DFT results

crystal	space group	method	result
FeRh₉Ir₂	P4/mmm	r²SCAN	Fe 3d PDOS per atom integrated over occupied states 6.4; centroid of the occupied Fe 3d PDOS (EF = 0) -3.66 eV; Rh 4d PDOS per atom integrated over occupied states 8.2; centroid of the occupied Rh 4d PDOS (EF = 0) -3.16 eV; Ir 5d PDOS per atom integrated over occupied states 7.8; centroid of the occupied Ir 5d PDOS (EF = 0) -3.60 eV
TaW₄Mo₅	P4/mmm	r²SCAN	partial DOS of Ta 5d states at EF per eV and Ta atom 0.30; partial DOS of W 5d states at EF per eV and W atom 0.27; partial DOS of Mo 4d states at EF per eV and Mo atom 0.56